Simulation summary

According to r2SCAN, a Zn atom (bonded to 5 O; 2.16 Å from the defect) at an O vacancy holding two H (charge +2; as one H on metal and a hydroxyl; the missing O was bonded to 1 Ga and 3 Zn; nearest metals Zn at 1.7 Å, Zn at 2.0 Å, Zn at 2.9 Å, Ga at 3.0 Å and Zn at 3.1 Å) in a-GaZnO (Ga:Zn = 1:2) (remark: not checked against measurements; a learned potential made the glass; includes a lasting rearrangement of the glass; without the cell's charged background, about 0.2 eV higher per unit of positive charge; with the core hole its sign may differ) has a ΔE<sub>B</sub>(Zn 1s, initial state) with respect to the pristine-film Zn average of 0.01 eV and an initial-state Zn 1s core-level shift (CLS) from the same atom's binding energy in the pristine structure of 0.58 eV.
According to r2SCAN, a Zn atom (bonded to 4 O; 2.61 Å from the defect) at interstitial H (charge +1; as a hydroxyl; nearest metals Zn at 2.4 Å, Zn at 2.5 Å, Zn at 2.6 Å, In at 2.7 Å and Zn at 3.0 Å) in a-InZnO (In:Zn = 1:2) (remark: not checked against measurements; a learned potential made the glass; without the cell's charged background, about 0.2 eV higher per unit of positive charge; with the core hole its sign may differ) has a ΔE<sub>B</sub>(Zn 1s, initial state) with respect to the pristine-film Zn average of 0.18 eV and an initial-state Zn 1s core-level shift (CLS) from the same atom's binding energy in the pristine structure of 0.15 eV.
According to r2SCAN, a Zn atom (bonded to 4 O; 3.63 Å from the defect) at an O vacancy holding one H (charge -1; as H on metal; the missing O was bonded to 2 In and 2 Zn; nearest metals Zn at 2.1 Å, In at 2.2 Å, In at 2.3 Å, Zn at 2.8 Å and Zn at 3.0 Å) in a-InZnO (In:Zn = 1:3) (remark: not checked against measurements; a learned potential made the glass; it may ionize in a larger cell; metals trap two of the electrons, and in HSE06 such forms are almost never as stable as charge +1; without the cell's charged background, about 0.2 eV higher per unit of positive charge; with the core hole its sign may differ) has a ΔE<sub>B</sub>(Zn 1s, initial state) with respect to the pristine-film Zn average of -0.18 eV and an initial-state Zn 1s core-level shift (CLS) from the same atom's binding energy in the pristine structure of 0.00 eV.
At the r2SCAN level, a Zn atom (bonded to 4 O; 2.02 Å from the defect) at an O vacancy holding one H (charge +1; as H on metal; the missing O was bonded to 1 Ga and 3 Zn; nearest metals Ga at 1.7 Å, Zn at 2.0 Å, Zn at 2.1 Å, Zn at 2.6 Å and Zn at 3.4 Å) in amorphous phase of In-Ga-Zn-O with 1:3:6 cation stoichiometry (remark: not checked against measurements; a learned potential made the glass; without the cell's charged background, about 0.2 eV higher per unit of positive charge; with the core hole its sign may differ) shows a ΔE<sub>B</sub>(Zn 1s, initial state) with respect to the pristine-film Zn average of 0.62 eV and an initial-state Zn 1s core-level shift (CLS) from the same atom's binding energy in the pristine structure of 0.39 eV.